At the DFT (PBE) level, a (001) film of ZrC (~9 Å thick) shows an E_vac − E_F of 3.88 eV.
At the rVV10 level, the orthorhombic TiCr2Si6(001) surface (C222, orthorhombic) (6.3 Å thin film) (remark: doubtful) shows an E_vac − E_F of 4.50 eV.